crystal & case & method & DOS within ~0.2 eV of E$_{F}$ [states/eV per atom] \\
\hline
TaMoSi (tantalum molybdenum silicide) & thin (010)-oriented layer, film thickness ca. 12 Å, Miller indices {100} in the underlying tetragonal lattice, Nb substitution at the outermost Ta positions & PBEsol & 0.846 \\